Simulation summary

## O vacancy near the interface of monoclinic HfO₂(001) on amorphous SiO₂, 2.6 Å into the monoclinic HfO2 from interface 2, total charge +1, reaction: H in the O vacancy → the vacancy + H on a nearby anion
HSE results
remark: one path at one site in one model; not checked against measurements
forward barrier: 3.42 eV
reverse barrier: 0.42 eV
reaction energy (final less initial state): 3.00 eV

## a C dangling bond (backed by three C) near the interface of SiO2 on diamond(111), 0.7 Å into the diamond from interface 1, total charge 0, reaction: C• + H2 → C-H + H
RPBE results
remark: one path at one site in one model; not checked against measurements
forward barrier: 0.58 eV
reverse barrier: 0.40 eV
reaction energy (final less initial state): 0.17 eV